Simulation summary

Formula & Case & Theory & Remark & Result \\
\hline
elementary step SiH$_{3}$N(CH$_{3}$)$_{2}$* → N(CH$_{3}$)$_{2}$* + SiH$_{3}$* over the Si termination of TaSi$_{2}$(10$\bar{1}$2) covered by an additional 11.8 Si atoms per nm² & slab area 1.53 × 10⁻¹⁴ cm² per cell & RPBE//rev-vdW-DF2 & not checked against measurements & reaction energy with each species adsorbed separately -0.95 eV \\
SiH$_{2}$Cl$_{2}$(ads) → SiH$_{2}$Cl(ads) + Cl(ads) on iPr-dad-precovered (0.6 nm⁻²) Ni/Si-terminated NiSi(111) & 1.54 nm² cell, iPr-dad: 1,4-diisopropyl-1,4-diazabutadiene & r²SCAN+rVV10//rev-vdW-DF2 & not checked against measurements & reaction energy with each species adsorbed separately -1.60 eV \\
decomposition of surface-bound CH$_{3}$CHCHC to surface-bound CH$_{2}$CHCHC and hydrogen adatom on Pt(111) & - & rev-vdW-DF2 & not checked against measurements & reaction energy with each species adsorbed separately -0.05 eV \\
otherwise adsorbate-free Si(001)-(2×1) & reaction Si2H5* → SiH2* + SiH3* (decomposition of an adsorbed fragment; the group's SiH3 moves to a surface Si atom that is three or more bonds from its site, and its Si atom bonds to a surface Si atom that is two bonds from its site) at the two atoms of one dimer (Si-Si2H5 and Si-H), slab model with a 2.36 nm² lateral cell & HSE06-D3(BJ)//r²SCAN+rVV10 & not checked against measurements; a state with two lone dangling bonds may have a lower, spin-polarized form; other bonds change too; the reference surface relaxed to a lower form & Δ$_{r}$E -0.55 eV \\
(0001) surface of cobalt carrying 1.2 F per nm² on the terrace & etch step *Co + *F → CoF(g) (the Co is an adatom, and takes F from the terrace), periodic surface cell, 0.84 nm² in area & RPBE//r²SCAN+rVV10 & not checked against measurements & ΔE$_{rxn}$ (to adsorbed products) -0.15 eV \\
reaction Al(MeCp)(CH3)* → Al(MeCp)* + CH3* on Al-terminated D023-ZrAl3(110) & - & rev-vdW-DF2 & this method puts whole depositions too far uphill & reaction energy with each species adsorbed separately -0.08 eV \\
hydrogenated amorphous silicon carbonitride (a-SiCN:H, 21 at.% H, Si$_{46}$N$_{32}$C$_{26}$H$_{28}$ cell) & reaction Si-H + H2 → Si-H + H2 of one molecule with one Si-H bond, for a single site chosen for its low-energy transition state, bond length 1.49 Å, the Si under attack bound to 1 H, 1 N and 2 C and the departing H to 1 Si & rev-vdW-DF2 on r²SCAN+rVV10 geometries & the same calculation in r2SCAN+rVV10 missed its lab check on reaction energies; the glass is a bond-switching model; this glass's gap and easiest reactions may be those of defects; an exchange, so it measures only a rearrangement of the glass & reaction energy E$_{rxn}$ (w.r.t. the isolated molecule and bare glass, by-product outgassed, negative if downhill) 0.00 eV \\
CH$_{3}$CH$_{2}$OH* → CH$_{3}$CHOH* + H* on Ir(111) with 2.5 nm⁻² of preadsorbed N,N'-dimethylacetamidinate & 1.61 nm² cell, Me-amd: N,N'-dimethylacetamidinate & RPBE//rev-vdW-DF2 & not checked against measurements & reaction energy with each species adsorbed separately 0.56 eV \\